DFT results

With BEEF-vdW, we obtain for Hf₂Zr₂C (#123) (superlattice, 3/3 stacking) a density of states within about 0.4 eV of the Fermi level of 1.149 states/eV per atom.
With HSE06, we obtain for Ti2Si (I4/mcm) a density of states within about 0.4 eV of the Fermi level of 0.365 states/eV per atom.
Calculations on W₂Co₅Ir₅ (#47) (superlattice, 1/1 stacking) with PBEsol yield a density of states within about 0.4 eV of the Fermi level of 1.037 states/eV per atom, a spin polarisation near the Fermi level of -0.45 % and a largest spin moment on one atom of 0.425 μB.
Calculations on ZnGeP2 (R3m) with BEEF-vdW yield a density of states within about 0.4 eV of the Fermi level of 0.129 states/eV per atom.
With r2SCAN, we obtain for ScGaGeTe (#10) (superlattice, 1/1 stacking) a density of states within about 0.4 eV of the Fermi level of 0.382 states/eV per atom.
Calculations on MnFe (#63) with vdW-DF2 yield a density of states within about 0.4 eV of the Fermi level of 1.395 states/eV per atom.
Calculations on Ca₂PtRhSi₂ (#11) (superlattice, 2/2 stacking) with r2SCAN yield a density of states within about 0.4 eV of the Fermi level of 0.514 states/eV per atom.
Calculations on TiPdNiAl (#216) with HSE06 yield a density of states within about 0.4 eV of the Fermi level of 0.555 states/eV per atom.